ZnInGaO4 (R3m), As on Zn's site, ordered model, charge +3, no free-carrier scattering, 1e20 defects/cm³, 300 K, relaxation-time approximation / PBEsol (partly with r2SCAN force constants) + T-matrix and Boltzmann transport (remark: the same calculation in r2SCAN missed its lab check on dopants that give free carriers; the defect's scattering is probably a little low; the real, disordered material conducts heat much less well) / phonon mean free path (below which 50% of the heat is carried) 270 nm